Simulation summary

| compound | case | method | normal stress (at 31.5% strain) [GPa] | normal stress (at 33% strain) [GPa] | normal stress (at 36% strain) [GPa] | normal stress (at 39% strain) [GPa] |
|---|---|---|---|---|---|---|
| defect-free single crystal of face-centered cubic Cu | strained in tension perpendicular to (55-1) at 0 K, lateral lattice vectors frozen, shear not allowed, minimal cell and hence no slip, tensile stress > 0 | RPBE | 16.6 | 16.6 | 16.5 | 16.3 |